Computed values

1. H-covered 4H-SiC(11-20), reaction SiH2(g) + H* → SiH3* (insertion in a surface bond) at a surface Si atom, 1.07 nm² cell: RPBE//r2SCAN+rVV10 (remark: not checked against measurements; a structure isn't fully relaxed) adsorption energy before reaction (negative if bound) -0.51 eV, reaction energy (from the separated reactants to the product) -2.00 eV
2. hydroxylated (101) surface of α-cristobalite SiO₂ with 4.9 single silanol groups nm⁻², etch step (*O)3Si(OH) + SF4(g) → (*O)3SiF + SF3(OH)(g) (SF4 replacing OH), 1.63 nm² supercell: r2SCAN+rVV10 (remark: not checked against measurements) adsorption energy before reaction (negative if bound) -0.50 eV, reaction energy (from the separated reactants to the separated products) -0.51 eV, reaction energy (from the separated reactants to the separated products, at the best site found) -0.61 eV, reaction energy (from the separated reactants to the adsorbed products, before desorption) -0.51 eV, desorption energy of the gaseous product 0.00 eV
3. Si(111) covered with adsorbed hydrogen, reaction Si2H6(g) + H* → Si2H5* + H2(g) (exchange with a surface group; the molecule's Si atom gives one of its own H atoms to the leaving group, and takes the surface's) at a surface Si atom, cell area 1.15 nm²: HSE06-D3(BJ)//r2SCAN+rVV10 with a ωB97M-V cluster correction (remark: not checked against measurements) adsorption energy before reaction (negative if bound) -0.30 eV, reaction energy (from the separated reactants to the separated products) -0.30 eV, reaction energy (from the separated reactants to the adsorbed products, before desorption) -0.35 eV, desorption energy of the gaseous product 0.05 eV
4. clean Ir(111), reaction Ta(NMe2)5 → Ta(NMe2)4* + NMe2* (dissociative adsorption), 1.02 nm² supercell: RPBE//r2SCAN+rVV10 (remark: not checked against measurements) adsorption energy before reaction (negative if bound) 2.69 eV, reaction energy (from the separated reactants to the product) 1.96 eV, reaction energy (from the separated reactants to the product, at the best site found) 1.65 eV
5. bare α-Al2O3(0001), etch step CHF3(g) → CF2 (near the surface, with no covalent bond to it) + F (on 1 Al) + H (on 1 O) (CHF3 breaking its C-F bond), 1.37 nm² cell: ωB97M-V//r2SCAN+rVV10 (remark: not checked against measurements) adsorption energy before reaction (negative if bound) -0.81 eV, reaction energy (from the separated reactants to the product) -0.23 eV
6. β-Si₃N₄(0001) with NH₂ and NH coverages of 6.0 and 6.0 nm⁻², etch step (*N)2(*NH)Si(OH) + H2O(g) → (*N)2Si(OH)2···*NH2 (H2O adding across the Si-N back bond (to *NH), with a neighbouring group of the surface as the proton's relay), cell area 1.50 nm²: HSE06-D3(BJ)//r2SCAN+rVV10 with a CCSD(T) cluster correction (remark: not checked against measurements) adsorption energy before reaction (negative if bound) -0.51 eV, reaction energy (from the separated reactants to the product) 1.10 eV
7. adsorbate-free Ge-terminated Si(001) surface with 2×1 periodicity, reaction BH3(g) → BH2* + H* (dissociative adsorption) at the two atoms of one dimer (bare Ge and bare Ge), 2.36 nm² supercell: HSE06-D3(BJ)//r2SCAN+rVV10 (remark: not checked against measurements) adsorption energy before reaction (negative if bound) -1.50 eV, reaction energy (from the separated reactants to the product) -1.47 eV
8. HfF₄(100) surface, ligand transfer F* + Si(CH3)4 → CH3* + SiF(CH3)3, which hands CH3 to a top Hf atom (originally bonded to 6 F), 1.52 nm² supercell: HSE06-D3(BJ)//r2SCAN+rVV10 (remark: not checked against measurements) adsorption energy before reaction (negative if bound) -0.57 eV, reaction energy (from the separated reactants to the separated products) 0.63 eV, reaction energy (from the separated reactants to the adsorbed products, before desorption) -0.31 eV, desorption energy of the gaseous product 0.94 eV